DFT results

Task: estimate the r²SCAN result for Ni at the fcc Al Σ5 (310)[001] symmetric tilt GB (lowest-energy site, one solute atom per 1.01 nm²) (remark: may depend on the cell's size).
Answer: distance from the Ni solute to the nearest Al atom 2.38 Å, Bader charge on the Ni solute atom -3.89 e and nickel solute atomic volume from Voronoi analysis 12.2 Å3